Simulation summary

Crystal	Space group	Case	Theory	Result	expt.
GeSe2	I-42d, #122	-	G0W0+BSE	reflectance at 589 nm 23.30 %; refractive index at a wavelength of 589 nm 2.866	GeSe2 (phase not stated): refractive index 2.65 (at 589 nm, least principal value)
Ag2AlCl6FeI2	P1, #1	superlattice period 2 + 2	r2SCAN	volume 31.6 Å³ per atom	-
GaScTi	P4/nmm, #129	-	PBEsol+DMFT	maximum long-time d-shell magnetic moment in the paramagnetic phase 0.367 μB; max. instantaneous d moment 1.679 μB; quasiparticle mass enhancement 1.260	-
AlGe2Ni2Si	P1, #1	-	PBEsol	volume 13.8 Å³ per atom	-